Calculations on monoclinic RbLaMg4As4 (space group C2/c) with r2SCAN meta-GGA yield a net magnetic moment μ of 0.0 Bohr magnetons per atom.

With r2SCAN meta-GGA, we obtain for BaMn(SO4)2 (space group P321) a net magnetic moment μ of 0.0 Bohr magnetons per atom.

Calculations on orthorhombic PdMoF5 (space group Amm2) with r2SCAN+U yield a net magnetic moment μ of 0.0 Bohr magnetons per atom.

With r2SCAN+rVV10, we obtain for monoclinic LiGaBr3 (space group P2_1/m) a net magnetic moment μ of 0.0 Bohr magnetons per atom.

Calculations on hexagonal CoRh (space group P6_3/mmc) with DFT (PBEsol) yield a net magnetic moment μ of 0.0 Bohr magnetons per atom.

Calculations on hexagonal ordered Cs0.25K0.75Br (space group P-6m2) with r2SCAN meta-GGA yield a net magnetic moment μ of 0.0 Bohr magnetons per atom.

Calculations on tetragonal Y2Pt2In (space group P4/mbm) with DFT (PBE) yield a net magnetic moment μ of 0.0 Bohr magnetons per atom.

With r2SCAN+rVV10, we obtain for NaTlPo (space group Pnma) a net magnetic moment μ of 0.0 Bohr magnetons per atom.

With r2SCAN meta-GGA, we obtain for orthorhombic WMnP (space group Pnma) a net magnetic moment μ of 0.0 Bohr magnetons per atom.

Calculations on Na3P11 (space group Pbcn) with HSE06 hybrid DFT yield a net magnetic moment μ of 0.0 Bohr magnetons per atom.

Calculations on tetragonal AgZn2AlTe4 (space group I-42m) with r2SCAN meta-GGA yield a net magnetic moment μ of 0.0 Bohr magnetons per atom.

With DFT (PBE), we obtain for monoclinic Cr3Te2Se2 (space group C2/m) a net magnetic moment μ of 0.0 Bohr magnetons per atom.